Computed values

We ran PBEsol+DMFT on RhNiP [P4/nmm] and found that its calculated band gap is 0.00 eV.
When orthorhombic GeSiO4 [#47] is calculated with DD-r²SCANH, the calculated band gap is 6.70 eV.
We ran r2SCAN on the (100) monoclinic Co-Au-Cu-Sn compound CoAu3Cu2Sn6 surface [#12] (19.4 Å thin film) and found that its calculated band gap is 0.00 eV.
When rhombohedral Ba2Pd6SiAs [#166] is calculated with r2SCAN, the calculated band gap is 0.00 eV.
We ran HSE06 on hexagonal SrRuGe3 (strontium ruthenium germanide) [#194] and found that its calculated band gap is 0.00 eV.
We ran HSE06 on orthorhombic La-Zn-In compound La6ZnIn5 [#65] and found that its calculated band gap is 0.00 eV.
We ran r2SCAN on the (001) triclinic Au-Zn-Al compound Au8ZnAl2 surface [#2] (6.6 Å thin film) and found that its calculated band gap is 0.00 eV.
When a (010)-oriented surface of monoclinic PbSn5Se6 (lead tin selenide) [#12] (6.3 Å thin film) is calculated with r²SCAN+rVV10, the calculated band gap is 0.00 eV.
When hexagonal iron(II,III) sulfide [#176] is calculated with HSE12, the calculated band gap is 0.00 eV.
When the (10-10) surface of Ta2W [P-3m1] (7.9 Å film) is calculated with r2SCAN, the calculated band gap is 0.00 eV.
When the (010) orthorhombic YGe2NbO6 surface [#38] (9.3 Å thin film) is calculated with HSE06, the calculated band gap is 3.81 eV.
We ran HSE06 on Ca3PdCu [P21/m] and found that its calculated band gap is 0.00 eV.
We ran r2SCAN on a thin (100)-oriented layer of BeCN2 (thickness ≈ 9 Å, indices referred to the ordered cell) and found that its calculated band gap is 4.31 eV.
When the (11-20) surface of Rb2NaRhBr6 [P-3m1] (11.0 Å film) is calculated with PBEsol, the calculated band gap is 1.25 eV.
We ran r2SCAN on monoclinic Rh-Ni-Zn compound Rh4NiZn [#12] and found that its calculated band gap is 0.00 eV.
When a (11-20)-oriented surface of rhombohedral Ti2PdN (titanium palladium nitride) [#166] (5.9 Å thin film) is calculated with HSE06, the calculated band gap is 0.00 eV.
When a thin (100)-oriented layer of CaAl2Se4 (calcium aluminum selenide) (approximately 7 Å thick, indexed in the ordered unit cell, with S on the outermost Se sites) is calculated with TASK, the calculated band gap is 4.88 eV.
When orthorhombic Ag-Au-Sn compound Ag7AuSn [#44] is calculated with HSE12s, the calculated band gap is 0.00 eV.
We ran HSE06 on a (11-20)-oriented surface of rhombohedral Sc2N (scandium nitride) [#166] (6.4 Å thin film) and found that its calculated band gap is 0.00 eV.
We ran HSE06 on the (10-10) hexagonal Sc-Ir-Ga compound Sc3IrGa5 surface [#189] (11.4 Å thin film) and found that its calculated band gap is 0.00 eV.
When a (100) film of SrAu4ZnIn (about 7 Å thick, with Ag for the outermost Au) is calculated with HSE06, the calculated band gap is 0.00 eV.
When tetragonal Hf-Pt-Ga-Bi compound Hf2Pt2GaBi [#122] is calculated with r2SCAN, the calculated band gap is 0.95 eV.
When a (11-20)-oriented surface of rhombohedral BaSrPtGe (barium strontium platinum germanide) [#160] (11.0 Å thin film) is calculated with HSE12s, the calculated band gap is 0.00 eV.
We ran HSE06 on the (100) orthorhombic Sr2HgAsSb surface [#36] (9.2 Å thin film) and found that its calculated band gap is 1.68 eV.